{"formula": "CrAl", "sg": "P4/nmm, tetragonal", "xc": "DFT (PBEsol)", "bulk modulus [GPa]": 167}
{"formula": "W₄CoGaS₈", "sg": "F4̄3m, cubic", "xc": "DFT (PBEsol)", "density of states within about 0.4 eV of the Fermi level [states/eV per atom]": 0.536}